Computed values

compound, space group, theory, shear modulus [GPa], Young's modulus of elasticity [GPa]
Ag12 Au21 Pd1 Pt2, "P-1, No. 2", r2SCAN, 30, 83
Hg1 In2 S2 Se4 Si1, "P-4, No. 81", r2SCAN+rVV10, 13, 34
Nb1 Te4, "P4/ncc, No. 130", r2SCAN+rVV10, 25, 63
Ag5 F2 Pd1 Pt4, "P-3m1, No. 164", r2SCAN, 39, 107
Ge16 Os1 Rh31, "Pm, No. 6", r2SCAN, 78, 209
cubic perovskite SrNbO3, "Pm-3m, No. 221", r2SCAN, 90, 234
Ni2 Sc1 Y1, "Amm2, No. 38", r2SCAN, 22, 61
Cu3 Ga2 O12 Rh2 Y1, "Pn-3, No. 201", r2SCAN, 102, 266